Calculated properties

Co3 Ge1 Pt1 Si3 (Pm), +1.2% biaxial strain in the (001) plane | vdW-DF-cx (remark: doubtful: it includes the strain energy of another functional's geometry) | E_strain 4.809 meV per atom